First-principles data

compound & system & functional & remark & result \\
\hline
TiN (100) surface, no adsorbates & etch step CF4(g) → CF3 (on 2 Ti) + F (on 1 Ti) (CF4 breaking its C-F bond), 1.16 nm^2 surface supercell & rev-vdW-DF2//r2SCAN+rVV10 & not checked against measurements & E(TS) − E(adsorbed state) 0.82 eV; transition-state energy relative to the separated reactants 0.62 eV; reverse barrier 2.85 eV; maximum energy climb along the reaction path, from any state to a later one 0.82 eV \\
antipolar orthorhombic (Pbca) ZrO2 doped with 6.25 cat.% La, charge-compensated by oxygen vacancies on 1.56% of the O sites & film constrained in plane to the (001) net of the polar phase, biaxially strained by +1%, own lowest-energy orientation, alloy modeled by one Zr30La2O63 SQS & r2SCAN+rVV10 & - & La effective coordination number 6.5; mean bond length of lanthanum atoms 2.397 Å; Zr effective coordination number 6.7; mean bond length of zirconium atoms 2.153 Å; O effective coordination number 3.4; mean bond length of oxygen atoms 2.157 Å \\
monoclinic gallium sesquioxide & Be dopant on a Ga site next to a missing O atom, with the Ga site 6-coordinated by O (⟨d⟩ = 2.00 Å) and the O site 3-coordinated by Ga (⟨d⟩ = 1.87 Å), net spin moment 1 μ_B at q = 0, 0 μ_B at q = -1, q = 0 metastable & HSE06 & one charge is never the lowest (negative U); such values missed their lab check & E(q = 0, Req of q = -1) − E(q = 0, Req of q = 0) 1.25 eV; SHR in charge state 0, from the geometry of charge state -1 39; effective vibrational quantum ħΩ at charge 0 along the generalized coordinate Q between charge states 0 and -1 27 meV; E(q = -1, Req of q = 0) − E(q = -1, Req of q = -1) 1.41 eV; SHR in charge state -1, from the geometry of charge state 0 37; effective vibrational quantum ħΩ at charge -1 along the generalized coordinate Q between charge states 0 and -1 34 meV \\
amorphous In-Ga-Zn-O (In:Ga:Zn = 1:4:1) & O atom (neighbours Zn at 1.95 Å (which has 5 O), Zn at 1.97 Å (4 O), Zn at 2.09 Å (4 O), In at 2.12 Å (5 O)), pristine, quenched model 4 & r²SCAN & not checked against measurements; a learned potential made the glass & initial-state contribution to the O 1s binding energy shift from the average over O atoms in the defect-free film -0.22 eV \\
gallium zinc oxide (amorphous, 1 Ga per 2 Zn) & O atom (bonded to 1 Ga and 3 Zn; 2.89 Å from the defect) at an O vacancy holding two H (charge +2; as one H on metal and a hydroxyl; the missing O was bonded to 4 Zn; nearest metals Zn at 1.8 Å, Zn at 1.9 Å, Zn at 2.1 Å, Zn at 2.4 Å and Zn at 3.4 Å) & HSE06 on r2SCAN geometries & such values missed their lab check; a learned potential made the glass & ¹⁷O quadrupole coupling constant (C_Q) 3.83 MHz \\
amorphous In-Ga-Zn-O (In:Ga:Zn = 2:1:3) & In atom (with a share of the trapped electrons; neighbours O at 2.12, 2.18 and 2.23 Å; nearest metal In at 3.05 Å; 3.04 Å from the defect) at an O vacancy holding one H (charge -1; as H on metal; the missing O was bonded to 2 In and 2 Zn; nearest metals Zn at 1.8 Å, Zn at 1.9 Å, In at 2.4 Å, In at 3.1 Å and Zn at 3.5 Å) & HSE06 on r2SCAN geometries & such values missed their lab check, which had only other elements; a learned potential made the glass; the structure isn't a minimum in HSE06; it may ionize in a larger cell; metals trap two of the electrons, and in HSE06 such forms are almost never as stable as charge +1 & ¹¹⁵In NQCC (C_Q) 338 MHz; asymmetry parameter of the nuclear quadrupole interaction 0.35 \\
zinc-blende gallium monophosphide & Cd dopant on a Ga site next to a Cd dopant on a Ga site, charge -1, spin 1/2, about C2v symmetry, nucleus: P with 2 Ga at 2.30 Å and 2 Cd at 2.52 Å, with the most spin & HSE06 & - & N↑ − N↓ in the atom's Voronoi cell 0.345 electrons; spin-up minus spin-down s occupation in the atom's PAW sphere 0.007 electrons; p-projected spin magnetization within the atom's PAW sphere 0.198 electrons \\
the aqueous oxidation of the Si-Si bond of Si(OH)F-Si on an edge of a ten-atom cage cut from silicon and capped with H, as on a (100) face (a cluster model of silicon) by peracetic acid with HF & 3 further explicit waters, etchant at 1 mol/L, its parts already together, multistep oxidation & PBE0-D3(BJ)/SMD//B3LYP-D4 & this method missed its lab check & Δ‡G at 25 °C (greatest increase from the reactants or any preceding local minimum) 51.5 kJ mol⁻¹; log₁₀(k_TST/s⁻¹) per bond (25 °C, [preassociated etchant] = 1 M) 3.8 \\